Simulation summary

* Sc2Ni2GeSi (P-6m2), in the Nd2Ni2GeSi lattice: PBEsol+U average DOS within approximately ±0.2 eV of the Fermi level 0.977 states/eV per atom
* Ti5Pt (Cmmm): PBEsol average DOS within approximately ±0.2 eV of the Fermi level 1.279 states/eV per atom, isotropic shear modulus μ (Hill approximation) 39.33 GPa, isotropic Young's modulus in the Voigt–Reuss–Hill (VRH) scheme 108.0 GPa, Poisson's ratio (Voigt–Reuss–Hill average) 0.374, isotropic aggregate V_P 5.082 km s⁻¹, shear sound speed (polycrystalline) 2.283 km s⁻¹
* Yb2ScInO (P4/mmm): OFR2 average DOS within approximately ±0.2 eV of the Fermi level 0.237 states/eV per atom
* V4InC2Sb (P-6m2): LDA average DOS within approximately ±0.2 eV of the Fermi level 0.743 states/eV per atom
* Zr2Co2Ag (Immm), biaxial ε_∥ = +0.75%, (001) plane: PBEsol average DOS within approximately ±0.2 eV of the Fermi level 0.881 states/eV per atom, spin polarization near E_F -5.45 %, max. atomic spin moment m_s 0.267 μ_B, strain-induced change in total energy 1.242 meV per atom, average in-plane stress (tensile positive) 1.580 GPa
* W2AuPd3 (Pmm2), +0.8% [001] uniaxial strain: PBEsol average DOS within approximately ±0.2 eV of the Fermi level 0.519 states/eV per atom, strain-induced change in total energy 1.023 meV per atom, σ (uniaxial, tension positive) 2.659 GPa
* WTiRu6 (P-6m2): r2SCAN average DOS within approximately ±0.2 eV of the Fermi level 1.150 states/eV per atom
* WTaCu2 (P-6m2), in the TiTaCu2 lattice: r²SCAN+SOC average DOS within approximately ±0.2 eV of the Fermi level 0.678 states/eV per atom, ⟨v_F⟩ 4.249 10⁵ m/s
* VTaCSe2 (P3m1), ε_biax = +1.5% in the (11-20) plane, all other strains zero: OFR2 average DOS within approximately ±0.2 eV of the Fermi level 0.244 states/eV per atom
* BaCaZnAg (Amm2): HSE06 average DOS within approximately ±0.2 eV of the Fermi level 0.602 states/eV per atom, ⟨v_F⟩ 4.494 10⁵ m/s
* InAlGe2 (P4/mmm): HSE06 average DOS within approximately ±0.2 eV of the Fermi level 0.355 states/eV per atom, ⟨v_F⟩ 11.53 10⁵ m/s
* Ca2BiSb2 (Immm), biaxial ε_∥ = -2.4%, (100) plane: r2SCAN average DOS within approximately ±0.2 eV of the Fermi level 0.375 states/eV per atom, strain-induced change in total energy 7.865 meV per atom, average in-plane stress (tensile positive) -1.764 GPa